First-principles data

vdW-DF-C09 run on Co3Al2B2 [Cmmm], (100) surface, 4.4 Å film (remark: doubtful: it includes the strain energy of another functional's geometry) finished: surface energy = 3.3 J/m2
LDA run on Bi2CoTi4 [#140], (101) slab, 10.9 Å thin film (remark: doubtful: it includes the strain energy of another functional's geometry) finished: surface energy = 1.8 J/m2